First-principles data

LAK on r²SCAN geometries run on InGaZnO4 (amorphous, quench rate = 3 K/ps), O vacancy (charge +1; the missing O was bonded to 1 In, 1 Ga and 2 Zn; nearest metals In at 1.7 Å, Ga at 2.0 Å, Zn at 2.3 Å, Zn at 2.6 Å and Ga at 3.5 Å) (remark: not checked against measurements; a learned potential made the glass; this form is never the stable one in HSE06) finished: standard deviation of the whole ESR pattern from In, Ga and H hyperfine splittings = 681.7 mT, standard deviation of the whole ESR pattern from In, Ga and H hyperfine splittings (without the nucleus that adds most) = 6.0 mT, participation ratio of the spin (as a share of a cell of about 170 atoms) = 0.027